Computed values

Q: What does r2SCAN+rVV10 give for the reaction N-H* + Ru(EtCp)2 → N-Ru(EtCp)* + EtCpH (Ru(EtCp)2 = bis(ethylcyclopentadienyl)ruthenium) on aminated (001) surface of monoclinic HfO2 with bridging NH2 and OH densities of 3.8 and 3.8 nm⁻², respectively (1.06 nm² periodic slab model) (remark: this method missed its lab check on barriers; the slab has a lower form)?
A: The transition-state energy (relative to the separated reactants) is 1.58 eV.